{"formula": "CsNa2H2F", "sg": "Immm", "case": "(010) surface, slab thickness = 6.9 Å", "xc": "HSE06 hybrid DFT", "conduction band minimum below the vacuum level [eV]": 0.67}
{"formula": "InCrS3", "case": "phosphorus replacing sulfur (next to 1 Cr and 2 In) in a sheet, 1 out of 12", "xc": "HSE06 hybrid DFT", "remark": "doubtful", "conduction band minimum below the vacuum level [eV]": 6.18}
{"formula": "Ge2SSe", "sg": "P21/c", "case": "sheet, 1 layer", "xc": "DFT-LDA", "conduction band minimum below the vacuum level [eV]": 3.68}
{"formula": "CsAgCl2", "case": "(001) thin film, ≈11-Å-thick layer", "xc": "r2SCAN meta-GGA", "conduction band minimum below the vacuum level [eV]": 2.26}